The band of the O-H stretch of weakly hydrogen-bonded OH bonded to Si (the lower in wavenumber of 2 such; one mode per cell) at the reacting site after the step O-H* + MoCl5 → O-MoCl4* + HCl on α-cristobalite SiO2(101) with a single-silanol density of 4.9 nm⁻² (slab model with a cell area of 1.6 nm²) was studied in r2SCAN+rVV10 (remark: such values missed their lab check in r2SCAN+rVV10; the product may have lower forms; rough for a hydrogen-bonded group), where its anharmonic vibrational frequency in the Morse approximation equals 3463 cm-1.
gas-phase oxidative addition of HI at Ir(C2H4)(acac) to form IrH(C2H4)(acac)I (acac: acetylacetonate) was studied in ωB97X-D3(BJ), where its ΔS_rxn at 298 K and 1 bar equals -152.0 J/(mol K) and its change in zero-point energy on reaction equals 13.5 kJ/mol.
An added O atom (bonded to 4 Pt at 2.00 to 2.07 Å; 2.9 Å into the electrode from the electrode's outer plane) at interstitial O (2.9 Å into the electrode from the electrode's outer plane) in a stack of Pt(111)/a-HfO2/Pt(111) was studied in r2SCAN ΔSCF (remark: atoms' shifts narrowly missed their lab check; one small model of the interface; the stack has a lower, rebuilt form; includes a wider rearrangement of the stack; the shift's zero is unsure by a few tenths of an eV; includes this model's interface dipole), where its ΔEB(O 1s) relative to the mean EB 3 to 5.5 Å from the metal in amorphous HfO2 without the defect equals 1.33 eV.
The F-P pair (FO–PSi) in zircon-type ZrSiO4 (charge +1, spin 1/2, about Cs symmetry, nucleus: F with 2 Zr at 2.09 to 2.23 Å and 1 O at 2.40 Å, part of the defect, 2.65 Å from the atom with the most spin) was studied in DD-PBE0 on HSE06 geometries (remark: this charge is never the stable one), where its ¹⁹F isotropic hyperfine interaction A_iso equals -0.19 MHz, its anisotropic ¹⁹F hyperfine constant b (A∥ = a + 2b) equals 2.26 MHz and its Voronoi spin population of the atom equals 0.000 electrons.
Within HSE06 on r2SCAN geometries, an In atom (bonded to 5 O; to 4 O without the defect; 3.18 Å from the defect) at an O vacancy (charge +2; the missing O was bonded to 3 In; nearest metals In at 2.3 Å, In at 2.5 Å, In at 3.2 Å, In at 3.6 Å and In at 3.7 Å) in amorphous In-Zn oxide (In:Zn = 5:1) (remark: such values missed their lab check, which had only other elements; a learned potential made the glass; includes a lasting rearrangement of the glass) is found to have a ¹¹⁵In NQCC (C_Q) of -269 MHz.
An ordered monolayer of the phosphonic acid C4H11O3P (R-PO(OH)2 → RPO3H* + H*, R = butyl, H* on a surface anion) on clean MgO(100) surface was studied in rev-vdW-DF2 (remark: not checked against measurements; a small difference, which magnifies errors), where its ΔE_rxn per additional molecule for a coverage change from 3.25 to 3.79 nm⁻² (exothermic if negative) equals -1.8 eV.
gaseous CCl2I2 (name: dichlorodiiodomethane) was studied in G0W0@ωB97X-D3(BJ)//ωB97X-D3(BJ), where its IE of occupied level 7, numbered from the top with degenerate levels merged equals 12.6 eV, its IE of occupied level 8, numbered from the top with degenerate levels merged equals 15.2 eV, its IE of occupied level 9, numbered from the top with degenerate levels merged equals 15.9 eV and its IE of occupied level 10, numbered from the top with degenerate levels merged equals 19.3 eV.
Within RPBE//rev-vdW-DF2, the reaction PCH3* → CH3* + P* on Al/Cu-terminated θ-CuAl2(101) is found to have an intrinsic activation energy of the surface step, from the adsorbed reactant of 1.26 eV.
an MFM capacitor at V = 0 (film: Pca21 Hf0.5Zr0.5O2 (001), both electrodes: W (110)) (8 cation planes thick, ordered alloy, bcc W strained to fit the film, abrupt single-domain model, polarization counted from cubic fluorite, with 1 O added for each outermost cation at its top interface, polarized toward the top interface) was studied in PBEsol on r2SCAN+rVV10 geometries (remark: not checked against measurements), where its Φn(top interface) − Φn(stoichiometric top interface) equals -0.54 eV.
Within ωB97M-V/C-PCM//B3LYP-D4, the cleavage of the Ge–Ge bond in the Ge cluster model Ge(GeH3)(OH)2-GeH3 by aqueous HF2⁻ (4 additional explicit H₂O, etchant at 1 mol L⁻¹, alternative pathway (direct, no adduct) rather than the lowest found) (remark: this method missed its lab check; ωB97M-V's barriers for Ge and SiGe are far above those from measured etch rates) is found to have a Gibbs free energy barrier at 25 °C (largest rise from the reactants or any preceding minimum) of 111.9 kJ/mol.
A Cl atom (bonded to Hf of the surface; accepting an H bond from O) of reacted SiMeCl3 (split into CH3Cl2Si (on Hf and O) and Cl (on Hf)) on hydroxylated (-111) surface of monoclinic HfO2 with 2.3 terminal and 2.3 bridging OH groups per nm² (coverage 0.76 × 10¹⁴ cm⁻²) was studied in r2SCAN ΔSCF on r2SCAN+rVV10 geometries (remark: not checked against measurements; other products may be lower), where its core-level Cl 2p3/2 binding-energy shift (relative to Cl bonded to Si in gaseous SiMeCl3) equals -3.40 eV, its initial-state part of the Cl 2p3/2 shift (relative to Cl bonded to Si in gaseous SiMeCl3) equals -1.91 eV and its final-state (screening) part of the Cl 2p3/2 shift (relative to Cl bonded to Si in gaseous SiMeCl3) equals -1.49 eV.
Within harmonic transition-state theory on optB88-vdW//rev-vdW-DF2, cleavage of fluorine from surface-bound Al(C2H5)F2, with Al(C2H5)F and F both staying adsorbed, on Ni2Al3(10-11) terminated by aluminum (remark: the same calculation in rev-vdW-DF2 missed its lab check on barriers) is found to have a log10 kf(200 °C) in s⁻¹ of 7.8, a log10 kf(300 °C) in s⁻¹ of 8.8, a log10 kf(400 °C) in s⁻¹ of 9.5, a log10 of the reverse rate coefficient in s⁻¹ per surface site at 300 °C, for unit coverages of the reacting species of 12.1 and a log10 γ at 300 °C, γ = reaction probability per gas-surface collision of 0.0.